DFT results

a-HfO₂ (6.7 OH/nm²), reaction O-H* + HfCl4 → O-HfCl3* + HCl at a full inhibitor layer of methanethiol (bound by MeSH + OH* → CH3S* + H2O; 3.3 per nm²), less one molecule per cell,, 1.19 nm² cell, gas at 10 Pa by transition-state theory on ωB97M-V//r2SCAN+rVV10 (remark: not checked against measurements; from a constrained structure, not a true saddle; one patch of a glass that a learned potential made; with estimated vibrations) => log10(k/s⁻¹) from the adsorbed state at 250 °C 2.0, log10 of the fraction of impinging molecules that react at 250 °C 0.0
bare (110) face of tungsten, reaction Hf(NMe2)4 → C8H23HfN4* + H* (by C-H scission; Hf(NMe2)4 = tetrakis(dimethylamido)hafnium) at a full inhibitor layer of phenylphosphonic acid (bound by PhPO3H2 → PC6H6O3* + ½ H2; 2.0 per nm²), 1.48 nm² cell, gas at 10 Pa by transition-state theory on rev-vdW-DF2//r2SCAN+rVV10 (remark: not checked against measurements; an unconfirmed saddle; other bonds change too; the true top may be higher; with estimated vibrations) => log10(k/s⁻¹) from the adsorbed state at 250 °C 9.5